Simulation summary

DFT-r2SCAN predicts that NiFeB$_{2}$ (space group Pmn2$_{1}$) has a density of 7.08 g/cm³, a cohesive energy of 5.66 eV/atom and a states at Fermi level of 0.33 per eV per atom.
DFT-r2SCAN gives NH$_{4}$I$_{7}$ (space group R3m) (nonmagnetic calculation) a density of 3.45 g/cm³ and a cohesive energy of 2.15 eV/atom.